DFT results

At the PBEsol level, the (11-20) surface of In3P2Sb (space group P3m1) (8.6 Å film) shows an ionisation energy of 4.94 eV.